First-principles data

We ran PET-OMat-S (machine-learned potential) on La2PdPtGa2N2 (P21/m, #11) ((2,2) superlattice) and found that its ΔHf is -1.00 eV per atom. When LaYIr2AlGa2 (Cm) (1 + 1 superlattice) is calculated with DFT (r2SCAN), the calculated energy gap is 0.00 eV. We ran DFT (LDA) on Pt4CoNi (P4/mmm, #123) ((1,1) superlattice) and found that its bulk modulus B0 is 279 GPa. When CuBSeS (I212121, #24) ((1,1) superlattice) is calculated with hybrid DFT (HSE06), the median ħω of optical transitions is 6.773 eV. We ran r2SCAN+D3(BJ) on HfZrSn2S8 (P2/m, #10) ((1,1) superlattice) and found that its mh* (harmonic average over directions) is 0.711 m0 and its median ħω of optical transitions is 5.239 eV. We ran OFR2 on Cu3Al (Pmmn, #59) (remark: doubtful: it includes the strain energy of another functional's geometry) and found that its ΔHf is -0.20 eV per atom. In experiments on Cu3Al (phase not stated), the formation enthalpy is -16.8 kcal/mol (298 K). We ran DFT (r2SCAN) on VZnCd2 (P4/mmm, #123) and found that its D(E) averaged from about 0.4 eV below to about 0.4 eV above EF is 0.654 states/eV per atom. When Ta5V5Cu2 (Pmmm, #47) ((1,1) superlattice) is calculated with r2SCAN+SOC (remark: doubtful: it includes the strain energy of another functional's geometry), the ΔHf is 0.13 eV per atom. When BaSrRuNbO6 (R-3m, #166) ((2,2) superlattice) is calculated with DFT-PBEsol, the net spin moment is 0.10 μB/atom. When a two-dimensional (2D) nanosheet of InSb2Se is calculated with mBEEF, the D(E) averaged from about 0.2 eV below to about 0.2 eV above EF is 0.577 states/eV per atom. We ran SCAN on Ce2Co2SiGeH2 (P4mm, #99) ((1,1) superlattice) and found that its D(E) averaged from about 0.4 eV below to about 0.4 eV above EF is 2.499 states/eV per atom. When TaNbMn2Ni4 (P4/nmm, #129) ((2,2) superlattice) is calculated with DFT (r2SCAN), the average volume per atom is 12.7 A^3/atom.